## sinoite (Si2N2O), nitrogen-site carbon, charge 0, spin 1/2, about C1 symmetry, nucleus: Si with 1 O at 1.62 Å and 3 N at 1.72 to 1.73 Å, 4.44 Å from the atom with the most spin
HSE results
remark: the isotropic part lacks core polarization
²⁹Si principal hyperfine coupling constant (smallest in magnitude): -5.11 MHz
median-magnitude eigenvalue of A(²⁹Si): -5.21 MHz
²⁹Si principal hyperfine coupling constant of largest magnitude: -7.53 MHz

## β-Si3N4, hydrogen interstitial next to silicon-site phosphorus, charge -1, spin 1/2, about C1 symmetry, nucleus: Si with 4 N at 1.72 to 1.74 Å, 2.59 Å from the atom with the most spin
HSE results
remark: this charge is never the stable one; the isotropic part lacks core polarization
²⁹Si principal hyperfine coupling constant (smallest in magnitude): -13.3 MHz
median-magnitude eigenvalue of A(²⁹Si): -14.2 MHz
²⁹Si principal hyperfine coupling constant of largest magnitude: -18.6 MHz

## diamond cubic Si, oxygen interstitial next to a vacancy, charge +1, spin 1/2, about C2v symmetry, nucleus: Si with 4 Si at 2.36 to 2.37 Å, 5.76 Å from the atom with the most spin, mean of 2 alike
HSE results
remark: the isotropic part lacks core polarization
²⁹Si principal hyperfine coupling constant (smallest in magnitude): -8.89 MHz
median-magnitude eigenvalue of A(²⁹Si): -10.1 MHz
²⁹Si principal hyperfine coupling constant of largest magnitude: -11.3 MHz

## 4H-SiC, hydrogen interstitial next to carbon-site oxygen, 4H polytype, charge 0, spin 1/2, on the quasi-cubic site of C, about C1 symmetry, nucleus: Si with 4 C at 1.88 to 1.89 Å, 3.05 Å from the atom with the most spin
HSE results
remark: this charge is never the stable one; rough, as it's sensitive to the k-mesh; the isotropic part lacks core polarization
²⁹Si principal hyperfine coupling constant (smallest in magnitude): -30.1 MHz
median-magnitude eigenvalue of A(²⁹Si): -30.6 MHz
²⁹Si principal hyperfine coupling constant of largest magnitude: -32.4 MHz

## quartz (SiO2) (No. 154), hydrogen interstitial, charge 0, spin 1/2, about C2 symmetry, nucleus: Si with 4 O at 1.61 Å, 2.81 Å from the atom with the most spin, mean of 2 alike
HSE results
remark: this charge is never the stable one; the isotropic part lacks core polarization
²⁹Si principal hyperfine coupling constant (smallest in magnitude): 0.13 MHz
median-magnitude eigenvalue of A(²⁹Si): 2.01 MHz
²⁹Si principal hyperfine coupling constant of largest magnitude: 2.17 MHz

## zinc-blende SiGe (F-43m), vacancy of Ge next to a vacancy of Si, an ordered alloy, charge -2, spin 1, about Cs symmetry, nucleus: Si with 3 Ge at 2.41 to 2.51 Å, 4.33 Å from the atom with the most spin, mean of 2 alike
HSE results
remark: the isotropic part lacks core polarization
²⁹Si principal hyperfine coupling constant (smallest in magnitude): -15.5 MHz
median-magnitude eigenvalue of A(²⁹Si): -15.7 MHz
²⁹Si principal hyperfine coupling constant of largest magnitude: -19.7 MHz